Relaxed structures from a DFT study of the reaction SiH4* + Cl* → SiH3* + HCl* on Si-terminated NbSi2(10-12) precovered with 9.1 Cl per nm²

They can include metastable forms and reference structures, such as a clean host or a free molecule. Learned potentials proposed many of the starting structures, and made any amorphous part.

A slab (Cl14Nb27Si60), relaxed in rev-vdW-DF2 with the first 45 atoms held:
101
Lattice="14.3393 0 0 -4.658 10.7008 0 0 0 25" pbc="T T F"
Si 10.837 1.617 6
Si 6.56 2.243 6.037
Si -0.275 5.184 6
Si 9.787 5.81 6.037
Si 2.952 8.751 6
Si -1.325 9.377 6.037
Si 13.782 0.504 6.487
Si 2.67 4.071 6.487
Si 5.897 7.638 6.487
Nb 8.364 0.541 6.881
Si 4.105 1.081 6.863
Nb 11.592 4.108 6.881
Si 7.332 4.648 6.863
Nb 0.479 7.674 6.881
Si 10.559 8.215 6.863
Nb 0.284 2.986 7.313
Nb 3.511 6.553 7.313
Nb 6.738 10.12 7.313
Nb 1.702 0.082 7.744
Nb 4.929 3.648 7.744
Nb 8.156 7.215 7.744
Si 9.119 3.031 7.763
Si -1.993 6.598 7.763
Si 1.234 10.165 7.763
Si 12.238 1.901 8.138
Si 1.126 5.468 8.138
Si 4.353 9.035 8.138
Si 6.803 2.023 8.588
Si 2.526 2.649 8.626
Si 10.03 5.59 8.588
Si 5.753 6.216 8.626
Si -1.082 9.157 8.588
Si 8.981 9.783 8.626
Si 9.748 0.911 9.076
Si -1.364 4.478 9.076
Si 1.863 8.045 9.076
Nb 4.331 0.947 9.47
Si 0.071 1.487 9.451
Nb 7.558 4.514 9.47
Si 3.298 5.054 9.451
Nb 10.785 8.081 9.47
Si 6.525 8.621 9.451
Nb 10.589 3.393 9.901
Nb -0.523 6.96 9.901
Nb 2.704 10.526 9.901
Nb 4.117 7.602 10.24
Nb 12.008 0.496 10.273
Nb 0.888 4.053 10.311
Si 8.314 7.032 10.343
Si -2.772 10.584 10.335
Si 5.08 3.458 10.362
Si 8.222 2.285 10.676
Si 11.401 5.844 10.72
Si 0.363 9.408 10.699
Si 12.852 3.098 11.233
Si 1.746 6.639 11.205
Si 9.163 9.524 11.16
Si 5.969 6 11.317
Si 4.932 10.137 11.27
Si 2.643 2.439 11.392
Si -2.131 8.488 11.592
Si 5.725 1.277 11.66
Si 8.92 4.984 11.776
Nb 0.28 1.333 12.011
Si 10.483 1.796 12.038
Si -0.795 5.451 12.004
Nb 3.557 4.974 12.057
Nb 6.728 8.505 12.068
Si 2.621 8.946 12.124
Nb 3.412 0.12 12.455
Nb 6.595 3.683 12.518
Nb 9.866 7.37 12.465
Nb 7.976 0.888 12.81
Nb 0.047 7.952 12.823
Si 12.347 0.117 12.863
Si 4.34 7.416 12.87
Nb 11.234 4.413 13.016
Si -3.773 9.835 13.118
Si 4.244 2.706 13.199
Si 1.224 5.096 13.198
Si 8.999 3.135 13.304
Si 7.567 6.554 13.387
Si 12.653 2.32 13.568
Si -2.218 6.933 13.607
Si 1.227 10.134 13.649
Si 0.63 2.974 14.045
Si 6.139 9.088 14.567
Cl 6.713 2.143 14.699
Cl 3.647 4.329 14.711
Cl 6.582 5.19 14.683
Cl 9.338 0.073 14.848
Cl 3.475 1.199 14.769
Cl 1.203 6.67 14.789
Cl 9.146 7.051 14.977
Cl -1.52 8.585 14.966
Cl 9.773 3.74 15.179
Cl -1.974 5.437 15.202
Cl 1.471 9.883 15.728
Cl 7.592 9.905 15.895
Cl 5.149 7.83 15.958
Cl 0.653 2.737 16.119
